DFT results

ScInAlN3 (P4mm) | PET-OMat-S (machine-learned potential) (remark: without LO-TO splitting) | highest Γ-point phonon frequency: 746 cm⁻¹
IrV2NbO8 (C2/m) | PET-OMat-S (machine-learned potential) (remark: without LO-TO splitting) | highest Γ-point phonon frequency: 704 cm⁻¹
TeMoO6 (P4/mmm) | MACE-MPA-0 (machine-learned potential) (remark: without LO-TO splitting) | highest Γ-point phonon frequency: 754 cm⁻¹
AgCuNiAl (F-43m) | DFT (PBE) (remark: without LO-TO splitting) | highest Γ-point phonon frequency: 260 cm⁻¹